Calculated properties

Task: estimate the PET-OMAD-S (machine-learned potential) result for MgCdSSe (R3m) (-2.25% biaxial strain in the (0001) plane).
Answer: energy relative to the unstrained cell 7.083 meV/atom and mean in-plane stress, positive in tension -2.050 GPa

Task: estimate the GAM result for Na2NbO4Tl (I-42m) ((001)-plane biaxial strain: -2%).
Answer: energy relative to the unstrained cell 1.594 meV/atom and mean in-plane stress, positive in tension -0.731 GPa

Q: What does mBEEF give for Au4Ti (I4/m) ((110)-plane biaxial strain: +0.8%)?
A: The energy relative to the unstrained cell is 1.331 meV/atom and the mean in-plane stress, positive in tension is 1.450 GPa.

Task: estimate the r2SCAN+D4 result for BGaP2 (R3m) (ε_[1-100] = +3%, uniaxial).
Answer: energy relative to the unstrained cell 8.170 meV/atom and uniaxial stress, positive in tension 5.520 GPa